initially clean Al(110) with 2.2 Cl atoms added per nm², recoil ejection of Cl from the surface, 5.266 eV primary knock-on atom Cl in the topmost position, 1 Cl–Al bond to the slab, directed along the normal toward vacuum, 0.90 nm² cell, 0 K, one simulation; r²SCAN molecular dynamics; greatest force pulling the Cl back: 2.24 eV/Å; rise of the Cl at the greatest force: 0.61 Å; angle of its flight from the normal (as the Cl comes clear): 1 degrees; kinetic energy of its lateral motion (as the Cl comes clear): 0.00 eV; kinetic energy of the slab (as the Cl comes clear): 0.06 eV; largest displacement in the slab (as the Cl comes clear): 0.94 Å
a 6-atom Mn cluster on bare TiC(100), unreacted with the surface; r²SCAN+rVV10 (remark: this method missed its lab check); energy of the heaped or upright form less the flat-lying form: 0.22 eV
gas-phase dissociative electron attachment e⁻ + PtCl2(cod) → PtCl2⁻ + cod, cod: 1,5-cyclooctadiene; r²SCAN-D4//ωB97X-D3(BJ) (remark: not checked against measurements); thermochemical threshold energy at 0 K: 0.15 eV
perovskite SrHfO3 with 2 K for Sr and 1 O vacancy in 8 formula units, lowest arrangement found, stress-free, space group Pm, pseudocubic axes a ≤ b ≤ c; GGA-PBEsol (remark: not checked against measurements); lattice constant a: 4.080 Å; lattice constant b: 4.085 Å; lattice constant c: 4.090 Å; volume per formula unit: 68.17 Å³; mean bond angle at the anions that join octahedra: 161.3 degrees; largest deviation of a cell angle from 90°: 0.1 degrees
a single Al adatom on Au(111) under 3% of biaxial tension; RPBE (remark: not checked against measurements; the search for paths was incomplete; the adatom is metastable, as it's lower once it enters or rearranges the surface; a saddle lies slightly off the traced path); hopping diffusion barrier in the easiest direction: 0.142 eV; barrier for exchange with a surface atom: 0.008 eV
β-gallium oxide, substitutional beryllium on the gallium site complexed with substitutional beryllium on the gallium site, charge -1, spin 1/2, on the Ga site with 4 O at a mean 1.84 Å and the Ga site with 4 O at a mean 1.84 Å, about Cs symmetry, nucleus: O with 1 Be at 1.64 Å and 2 Ga at 1.90 to 1.93 Å, 2.7 Å from the atom with the most spin, mean of 2 alike; HSE; isotropic ¹⁷O hyperfine coupling a: -2.49 MHz; axial ¹⁷O hyperfine coupling b (A∥ = a + 2b): -3.96 MHz; quadrupole coupling eQVzz/h of ¹⁷O: 4.84 MHz; field-gradient asymmetry η: 0.13; net spin on the atom (in its Voronoi cell): 0.021 electrons; net p spin on the atom (in its PAW sphere): 0.018 electrons
amorphous GeS2, one Ne atom; transition-state theory on PBE0-D3(BJ) on r²SCAN+rVV10 geometries (remark: not checked against measurements; a learned potential made the glass; uncertain by an order of magnitude or more; a real film may be far more permeable; in some cells the top is approximate, as no saddle converged, or the barrier is only a lower bound for its path); log10 of the permeability in mol/(m s Pa) (dilute gas, 25 °C, median over 5 cells): -18.6; log10 of the permeability in mol/(m s Pa) (dilute gas, 200 °C, median over 5 cells): -16.6; log10 of the permeability in mol/(m s Pa) (dilute gas, 400 °C, median over 5 cells): -15.6
BaTiO<sub>3</sub>–BaZrO<sub>3</sub> perovskite superlattice with (110) orientation, 3 and 1 cation planes in turn, stress-free, space group Pmm2, pseudocubic axes a ≤ b, single domain at 0 K and fixed strain; DFT-LDA (remark: the same calculation in r2SCAN+rVV10 missed its lab check; the cell is polar, so this may be a frozen ferroelectric's response); lowest principal static permittivity: 26.3; middle principal static permittivity: 122; highest principal static permittivity: 143
elementary step CH<sub>3</sub>CH<sub>2</sub>O* + * → CH<sub>3</sub>CHO* + H* on Pt(111); rev-vdW-DF2; C-H distance in the transition state (breaking bond): 1.42 Å; magnitude of the transition state's imaginary frequency (rigid slab): 567 cm-1; net Bader charge on the adsorbate in the transition state: -0.11 e; zero-point correction to the forward barrier: -0.17 eV
Ni (Fm-3m), Sn migration by the vacancy mechanism, path: the lowest for long-range travel, on Ni's site, paired with a vacancy of Ni; RPBE (remark: this method missed its lab check); migration volume (positive if pressure raises the barrier): 2.0 Å³; slope of the migration barrier with tensile biaxial strain in the (111) plane (minimum over orientations): -41 meV/%; slope of the migration barrier with tensile biaxial strain in the (111) plane (maximum over orientations): -23 meV/%; slope of the migration barrier with tensile strain under uniaxial stress along [100] (minimum over orientations): -82 meV/%; slope of the migration barrier with tensile strain under uniaxial stress along [100] (maximum over orientations): 42 meV/%
wet chemical oxidation of the Si-Ge bond in SiGe (cluster model Si(GeH<sub>3</sub>)(OH)<sub>2</sub>-GeH<sub>3</sub>) by HO<sub>2</sub>⁻ in water, microsolvated by 2 additional H2O, c(etchant) = 1 mol/L, oxidation in multiple steps; LC-ωPBE-D3(BJ)/SMD//B3LYP-D4 (remark: this method missed its lab check); Gibbs energy of the reactant complex relative to the separated reactants (25 °C): 0.3 kJ/mol; Gibbs energy of the intermediate relative to the separated reactants (adduct, 25 °C): 11.3 kJ/mol; Gibbs energy of the second transition state relative to the separated reactants (Ge-O forms, Si-Ge breaks, O-O breaks and H transfer, 25 °C): 40.8 kJ/mol; Gibbs energy of the product complex relative to the separated reactants (25 °C): -463.7 kJ/mol
2H-phase MoTe<sub>2</sub> (P63/mmc) with 4.17% Tc-for-Mo substitution (dopant concentration 5.4×10²⁰ cm⁻³), bulk, neutral dopants in a periodic supercell, pristine r2SCAN+rVV10 lattice constants, C2v site symmetry, SOC neglected; r²SCAN on r²SCAN+rVV10 geometries (remark: not checked against measurements; another form is close in energy, and other methods may prefer it; one dopant per cell can't show mixed charge states); number of free carriers per dopant in the host's bands: 0.00